Simulation summary

Q: What does PET-MAD-S 1.6+D3(BJ) (machine-learned potential) give for WMo3Se8 [P-6m2] (+1.5% shear strain between [0001] and [11-20])?
A: The energy difference ΔE with respect to the unstrained lattice is 0.115 meV per atom and the shear stress is 0.160 GPa.

Task: estimate the r2SCAN result for In2Ga2AsSb3 [Cm] (+1.5% biaxial strain in the (001) plane, other dimensions held).
Answer: energy difference ΔE with respect to the unstrained lattice 4.932 meV per atom and mean in-plane stress (negative in compression) 1.678 GPa

Q: What does vdW-DF-cx give for W2MoO9 [Cmmm] (+2% biaxial strain in the (010) plane)?
A: The energy difference ΔE with respect to the unstrained lattice is 17.31 meV per atom and the mean in-plane stress (negative in compression) is 8.778 GPa.

Task: estimate the non-SCC DFTB (tight binding) result for beta-cristobalite silicon(IV) oxide [Fd-3m] (+1.2% uniaxial strain along [001]).
Answer: energy difference ΔE with respect to the unstrained lattice 0.634 meV per atom and longitudinal stress in uniaxial tension (+) or compression (−) 1.060 GPa

Q: What does PBE give for HfZr3O8 [C222] (+2.25% biaxial strain in the (001) plane, other dimensions held)?
A: The energy difference ΔE with respect to the unstrained lattice is 15.95 meV per atom and the mean in-plane stress (negative in compression) is 7.518 GPa.

Task: estimate the PET-OMat-S+D3(BJ) (machine-learned potential) result for KLaNBr [R3m] (-0.8% biaxial strain in the (11-20) plane).
Answer: energy difference ΔE with respect to the unstrained lattice 0.751 meV per atom and mean in-plane stress (negative in compression) -0.609 GPa

Q: What does RPBE give for 4H-carborundum [P63mc] (+2.4% biaxial strain in the (0001) plane, other dimensions held)?
A: The energy difference ΔE with respect to the unstrained lattice is 20.98 meV per atom and the mean in-plane stress (negative in compression) is 12.39 GPa.

Task: estimate the rigid-ion Morse (force field) result for cubic BaZrO3 [Pm-3m] (-2% biaxial strain in the (111) plane).
Answer: energy difference ΔE with respect to the unstrained lattice 11.79 meV per atom and mean in-plane stress (negative in compression) -6.524 GPa

Task: estimate the PBEsol result for EuBi3 [P4/mmm] (+1.5% biaxial strain in the (001) plane, other dimensions held) (remark: doubtful: the k-mesh, or the interpolation on it, may be too coarse).
Answer: energy difference ΔE with respect to the unstrained lattice 4.495 meV per atom and mean in-plane stress (negative in compression) 1.531 GPa

Task: estimate the r2SCAN result for PbSi4Ge5 [I-4m2] (+1% biaxial strain in the (001) plane).
Answer: energy difference ΔE with respect to the unstrained lattice 1.995 meV per atom and mean in-plane stress (negative in compression) 1.357 GPa

Q: What does MACE-MPA-0 (machine-learned potential) give for SnSi3Ge4 [P-43m] (+2% biaxial strain in the (001) plane, other dimensions held)?
A: The energy difference ΔE with respect to the unstrained lattice is 7.976 meV per atom and the mean in-plane stress (negative in compression) is 2.567 GPa.

Task: estimate the PBE result for monoclinic tungstic oxide [P21/c] (-1.6% uniaxial strain along [100]).
Answer: energy difference ΔE with respect to the unstrained lattice 0.461 meV per atom and longitudinal stress in uniaxial tension (+) or compression (−) -0.974 GPa